r2SCAN + SOC run on RhS2 (Pnma) finished: spin-orbit-induced spin splitting in the valence band = 0.00 meV, valence-band spin-splitting coefficient α = 0.00 eV Å, conduction-band spin splitting = 0.00 meV, spin-splitting parameter α of the conduction band = 0.00 eV Å
DFT (r2SCAN) run on lanthanum neptunium nitride LaNpN3 (Pnma, #62) finished: calculated band gap = 1.27 eV
DFT (r2SCAN) run on intermetallic Cr5Ga (Cmmm, #65) finished: ω_p = 0.77 eV, root mean square (RMS) electron velocity on the Fermi surface = 2.94 ×10⁵ m/s, ρλ = 291 ×10⁻¹⁶ Ω m², lowest plasma frequency ω_p = 0.49 eV, ħω_p (max) = 1.13 eV, ρ × λ (best axis) = 176 ×10⁻¹⁶ Ω m²
hybrid DFT (HSE06) run on CsMgAlH6 (Imma) finished: calculated smallest valence-to-conduction band separation at the same k-point = 4.73 eV, bandgap calculated with spin–orbit coupling (SOC) = 4.62 eV
DFT (r2SCAN) run on scandium rhodium phosphide Sc2Rh6P (Fm-3m, #225) finished: incompressibility = 202 GPa
r2SCAN+rVV10 run on MnSbO2At (P21/m, #11) finished: minimum antimony–oxygen bond distance d_min = 2.04 Å, minimum manganese–oxygen bond distance d_min = 2.09 Å, minimum manganese–astatine bond distance d_min = 2.74 Å
r2SCAN+rVV10 run on AuVO4 (Cc) finished: modulus of rigidity = 13.4 GPa, elastic modulus = 35.1 GPa, lateral contraction ratio ν = 0.32, calculated density = 5.77 g/cm³, incompressibility K = 22.5 GPa, universal anisotropy factor A_U = 9.4
DFT (r2SCAN) run on intermetallic La6NiZn5 (Immm, #71) finished: 3d orbital population per Zn atom (occupied states) = 9.9, occupied Zn 3d band center relative to the Fermi level = -7.21 eV
r2SCAN+rVV10 run on C11H21O2P (P-1, #2) finished: n-type DOS effective mass = 14 m₀, effective density of states in the conduction band at room temperature = 1.3e+21 cm⁻³, E_CB2 − E_CB1 = 0.10 eV, effective mass of holes = 4.7 m₀, density-of-states mass m_d* for holes = 6.4 m₀, effective density of states for holes at room temperature = 4.1e+20 cm⁻³
r2SCAN+U run on triclinic perovskite BiNiO3 finished: slope of E_g versus pressure = -28.1 meV/GPa, calculated slope of E_g versus the natural logarithm of volume = 3.36 eV, calculated slope of the minimum direct gap vs. ln(V/V_0) = 2.51 eV, volume scaling exponent of the magnetic moment = 0.10, incompressibility K = 120 GPa
DFT (r2SCAN) run on MgZr4Zn3 (P4/mmm) finished: Zr 4d partial density of states at the Fermi level per eV per Zr atom = 0.34, Zn 3d partial density of states at the Fermi level per eV per Zn atom = 0.005
DFT (r2SCAN) run on YbCN3H3 (P63/m) finished: 400–700 nm absorption cross section per volume of a sphere in water in the small-particle limit = 10 μm²/μm³, 700–1350 nm absorption cross section per volume of a sphere in water in the small-particle limit = 4.2 μm²/μm³